Within DFT-HSE06, Al on C's site next to Mg on C's site in C in Fd-3m (charge 0, spin 1/2, about Cs symmetry, nucleus: C with 3 C at 1.48 to 1.63 Å, 1 Mg at 1.83 Å and 1 Al at 2.23 Å, 3.02 Å from the atom with the most spin, mean of 2 alike) is found to have a principal ¹³C hyperfine coupling constant of smallest magnitude of 10.9 MHz, a ¹³C hyperfine principal value A2 (intermediate in magnitude) of 11.4 MHz, a largest-magnitude principal component of the carbon-13 HFC tensor of 35.4 MHz and a core contribution to A_iso(¹³C) of -9.27 MHz.
Within DFT-HSE06, a complex of silicon-site boron and a silicon vacancy (B_Si–V_Si) in 3C-silicon carbide (3C polytype, charge -1, spin 1, about Cs symmetry, nucleus: C with 3 Si at 1.84 Å, with the most spin) (remark: the ground state is unsure; may be spin-contaminated) is found to have a principal ¹³C hyperfine coupling constant of smallest magnitude of 26.8 MHz, a ¹³C hyperfine principal value A2 (intermediate in magnitude) of 27.4 MHz, a largest-magnitude principal component of the carbon-13 HFC tensor of 116 MHz and a core contribution to A_iso(¹³C) of -34.0 MHz.